First-principles data

Task: estimate the MACE-MPA-0 (machine-learned potential) result for Cd3Be5S4Se4 (space group P3m1, trigonal) (remark: without LO-TO splitting).
Answer: top optical phonon 586 cm⁻¹

Task: estimate the OFR2 result for Ba2MnAl2O6 (space group R-3m, rhombohedral).
Answer: net moment 0.45 μB per atom

Q: What does BEEF-vdW give for GaBr2 (gallium dibromide) (space group P-3m1, trigonal)?
A: The volume is 30.8 Å³ per atom.

Q: What does G0W0+BSE give for SrTiO3 (strontium titanate) (space group Imma, orthorhombic)?
A: The binding energy of the lowest direct exciton is 0.421 eV, the reflectance at 589 nm is 17.41 % and the refractive index at 589 nm is 2.432.
Experimentally, SrTiO3 (cubic, Pm-3m) has a refractive index of 2.409 (at 589 nm, synthetic).

Q: What does HSE give for NbPt6Sn (space group P4/mmm, tetragonal)?
A: The calculated band gap is 0.00 eV.

Q: What does GGA-PBEsol give for BaScAlO4 (space group Imma, orthorhombic)?
A: The hole mass (harmonic mean over directions) is 1.169 m_e.

Task: estimate the rSCAN result for Pd2In3 (space group P-3m1, trigonal) ((0001) biaxial strain, ε = -2.4%).
Answer: density of states within about 0.2 eV of the Fermi level 0.257 states/eV per atom

Q: What does evGW0@r2SCAN give for Ti2SnPtS8 (space group P3m1, trigonal) ((0001) biaxial strain, ε = -2.4%)?
A: The calculated band gap is 1.12 eV.

Q: What does GGA-PBEsol give for GdOCl (space group P4/nmm) (+3% uniaxial strain along [001], other dimensions held)?
A: The largest spin moment on one atom is 6.781 μB, the energy relative to the unstrained cell is 3.464 meV/atom and the uniaxial stress, positive in tension is 2.261 GPa.

Q: What does revTPSS give for Sr2Fe2CP2 (space group C2/m, monoclinic)?
A: The density of states within about 0.2 eV of the Fermi level is 0.558 states/eV per atom.

Task: estimate the r²SCAN result for LiCu3ZrTe4 (space group P-43m, cubic) (sheared by +2.4% between the [001] and [110] axes).
Answer: median energy of the optical transitions 4.168 eV, energy relative to the unstrained cell 0.798 meV/atom and shear stress 0.421 GPa

Q: What does r²SCAN give for a sheet of Nb2S2SeTe (remark: doubtful)?
A: The work function is 5.85 eV.